Calculated properties

Crystal	Space group	System	Theory	Remark	Result
4H-carborundum	-	Nb incorporated on the Si sublattice, 4H polytype, charge -1, spin 1, on the quasi-cubic site of Si, about C3v symmetry, nucleus: C with 4 Si at 1.88 Å, 4.24 Å from the atom with the most spin, mean of 6 alike	r2SCAN on HSE06 geometries	in a test radical the isotropic part was over 25% off the all-electron value	isotropic ¹³C hyperfine coupling a 5.70 MHz; axial ¹³C hyperfine coupling b (A∥ = a + 2b) 0.44 MHz
C	Fd-3m	Ni on C's site, charge -1, spin 3/2, about Td symmetry, nucleus: C with 3 C at 1.50 Å and 1 Ni at 1.77 Å, 1.77 Å from the atom with the most spin, mean of 4 alike	HSE	-	isotropic ¹³C hyperfine coupling a 14.5 MHz; axial ¹³C hyperfine coupling b (A∥ = a + 2b) 10.5 MHz; net spin on the atom (in its Voronoi cell) 0.245 electrons; net s spin on the atom (in its PAW sphere) 0.011 electrons; net p spin on the atom (in its PAW sphere) 0.151 electrons